compound & space group & case & functional & remark & result \\
\hline
amorphous In-Ga-Zn oxide (In:Ga:Zn = 2:1:1) & - & In atom (bonded to 6 O; 3.64 Å from the defect) at interstitial H (charge -1; as a hydroxyl; nearest metals Ga at 2.4 Å, Ga at 2.7 Å, In at 2.7 Å, Ga at 2.8 Å and Ga at 3.1 Å) & r2SCAN & such values missed their lab check, which had only other elements; a learned potential made the glass; the structure isn't a minimum in HSE06; it may ionize in a larger cell; metals trap two of the electrons, and in HSE06 such forms are almost never as stable as charge +1; the sign means little, as η is near 1 & quadrupole coupling C_Q of ¹¹⁵In -193 MHz; field-gradient asymmetry η 0.93 \\
clean tungsten (110) surface & - & reaction Hf(OtBu)4 → Hf(OtBu)3* + OtBu* (Hf(OtBu)4 = tetrakis(tert-butoxo)hafnium) at a full inhibitor layer of acetic acid (bound by AcOH → C2H3O2* + ½ H2; 7.4 per nm²), less one molecule per cell,, cell footprint 1.48 nm², gas pressure set to 10 Pa & transition-state theory on r2SCAN+rVV10 & not checked against measurements; from a constrained structure, not a true saddle; the inhibitors move aside, over an unknown barrier; with estimated vibrations & log10 of the prefactor of the reaction from the adsorbed state in s⁻¹ (250 °C) 9.8; log10 of the rate constant of the reaction from the adsorbed state in s⁻¹ (250 °C) -40.9 \\
heavily tin-doped InP (F-43m, 1.2×10²¹ dopant atoms/cm³ on 6.25% of the indium sites) & - & neutral dopants in a periodic supercell, lattice constants fixed at the undoped r2SCAN+rVV10 values, without SOC & r2SCAN & not checked against measurements & dopant scattering potential for electrons (rms matrix element times cell volume, between states 1.07 Å⁻¹ apart and 0.81 eV from the band edge) 86 eV Å³ \\
Al3Sc & Pm-3m & Cr on Al's site & r2SCAN + defect scattering theory & not checked against measurements; the functionals differ widely & residual resistivity in the dilute limit 12.0 μΩ cm per at.% \\